DFT results

Q: What does r²SCAN give for trigonal Ag3Al3Zn5 in P3m1?
A: The transport spin polarization (negative if minority spins dominate) is 0.00 %, the ħω_p (minimum over directions) is 6.02 eV, the maximum plasma frequency over all directions is 6.78 eV, the bulk resistivity times mean free path, ρ_0λ is 12.6 10⁻¹⁶ Ω m², the (ρλ)_min (best transport axis) is 12.0 10⁻¹⁶ Ω m² and the resistivity–mean free path product along the least favorable axis is 14.1 10⁻¹⁶ Ω m².

Task: estimate the r²SCAN result for orthorhombic AgAlZn2 in Pmm2.
Answer: transport spin polarization (negative if minority spins dominate) 0.00 %, ħω_p (minimum over directions) 6.40 eV, maximum plasma frequency over all directions 7.65 eV, bulk resistivity times mean free path, ρ_0λ 11.9 10⁻¹⁶ Ω m², (ρλ)_min (best transport axis) 10.1 10⁻¹⁶ Ω m² and resistivity–mean free path product along the least favorable axis 14.2 10⁻¹⁶ Ω m²

Q: What does r²SCAN give for tetragonal ordered AuIn0.5Ga1.5 in P-4m2?
A: The transport spin polarization (negative if minority spins dominate) is 0.00 %, the ħω_p (minimum over directions) is 7.26 eV, the maximum plasma frequency over all directions is 7.32 eV, the bulk resistivity times mean free path, ρ_0λ is 11.4 10⁻¹⁶ Ω m², the (ρλ)_min (best transport axis) is 11.3 10⁻¹⁶ Ω m² and the resistivity–mean free path product along the least favorable axis is 11.5 10⁻¹⁶ Ω m².

Task: estimate the r²SCAN result for Sc4CN3 in Pm-3m.
Answer: transport spin polarization (negative if minority spins dominate) 0.00 %, ħω_p (minimum over directions) 4.07 eV, maximum plasma frequency over all directions 4.07 eV, bulk resistivity times mean free path, ρ_0λ 17.3 10⁻¹⁶ Ω m², (ρλ)_min (best transport axis) 17.3 10⁻¹⁶ Ω m² and resistivity–mean free path product along the least favorable axis 17.3 10⁻¹⁶ Ω m²

Q: What does r²SCAN give for Cu2Te in P63/mmc?
A: The transport spin polarization (negative if minority spins dominate) is 0.00 %, the ħω_p (minimum over directions) is 4.13 eV, the maximum plasma frequency over all directions is 5.20 eV, the bulk resistivity times mean free path, ρ_0λ is 13.0 10⁻¹⁶ Ω m², the (ρλ)_min (best transport axis) is 10.0 10⁻¹⁶ Ω m² and the resistivity–mean free path product along the least favorable axis is 15.3 10⁻¹⁶ Ω m².

Task: estimate the r²SCAN result for cubic ordered Hf1.5Ti0.5Ni in Fd-3m.
Answer: transport spin polarization (negative if minority spins dominate) 0.00 %, ħω_p (minimum over directions) 2.21 eV, maximum plasma frequency over all directions 2.21 eV, bulk resistivity times mean free path, ρ_0λ 23.7 10⁻¹⁶ Ω m², (ρλ)_min (best transport axis) 23.7 10⁻¹⁶ Ω m² and resistivity–mean free path product along the least favorable axis 23.7 10⁻¹⁶ Ω m²

Q: What does r2SCAN+rVV10 give for tetragonal BaBi2Cu2 in I4/mmm?
A: The transport spin polarization (negative if minority spins dominate) is 0.00 %, the v_F (rms) is 5.40 10⁵ m/s, the ħω_p (minimum over directions) is 2.55 eV, the bulk resistivity times mean free path, ρ_0λ is 25.4 10⁻¹⁶ Ω m², the (ρλ)_min (best transport axis) is 21.4 10⁻¹⁶ Ω m² and the resistivity–mean free path product along the least favorable axis is 40.1 10⁻¹⁶ Ω m².

Task: estimate the r2SCAN+rVV10 result for Sr4Ge3N2 in P21/m.
Answer: transport spin polarization (negative if minority spins dominate) 0.00 %, v_F (rms) 4.51 10⁵ m/s, ħω_p (minimum over directions) 0.31 eV, bulk resistivity times mean free path, ρ_0λ 64.6 10⁻¹⁶ Ω m², (ρλ)_min (best transport axis) 22.6 10⁻¹⁶ Ω m² and largest principal value of ω_p 3.32 eV

Q: What does r2SCAN+rVV10 give for rhombohedral Bi3SbSn6 in R3m?
A: The transport spin polarization (negative if minority spins dominate) is 0.00 %, the v_F (rms) is 10.76 10⁵ m/s, the ħω_p (minimum over directions) is 6.98 eV, the bulk resistivity times mean free path, ρ_0λ is 11.4 10⁻¹⁶ Ω m², the (ρλ)_min (best transport axis) is 10.9 10⁻¹⁶ Ω m² and the resistivity–mean free path product along the least favorable axis is 11.7 10⁻¹⁶ Ω m².

Task: estimate the r²SCAN result for tetragonal Ge3Ta5 in I4/mcm.
Answer: transport spin polarization (negative if minority spins dominate) 0.00 %, ħω_p (minimum over directions) 3.75 eV, maximum plasma frequency over all directions 4.03 eV, bulk resistivity times mean free path, ρ_0λ 17.1 10⁻¹⁶ Ω m², (ρλ)_min (best transport axis) 16.4 10⁻¹⁶ Ω m² and resistivity–mean free path product along the least favorable axis 18.7 10⁻¹⁶ Ω m²

Task: estimate the r2SCAN+rVV10 result for rhombohedral ordered ZnGa0.5Al0.5 in R3m.
Answer: transport spin polarization (negative if minority spins dominate) 0.00 %, v_F (rms) 13.65 10⁵ m/s, ħω_p (minimum over directions) 9.29 eV, bulk resistivity times mean free path, ρ_0λ 7.3 10⁻¹⁶ Ω m², (ρλ)_min (best transport axis) 6.1 10⁻¹⁶ Ω m² and resistivity–mean free path product along the least favorable axis 8.0 10⁻¹⁶ Ω m²

Q: What does r²SCAN give for Ti2InN in P4/nmm?
A: The transport spin polarization (negative if minority spins dominate) is 0.00 %, the ħω_p (minimum over directions) is 2.18 eV, the maximum plasma frequency over all directions is 2.29 eV, the bulk resistivity times mean free path, ρ_0λ is 31.1 10⁻¹⁶ Ω m², the (ρλ)_min (best transport axis) is 30.7 10⁻¹⁶ Ω m² and the resistivity–mean free path product along the least favorable axis is 32.0 10⁻¹⁶ Ω m².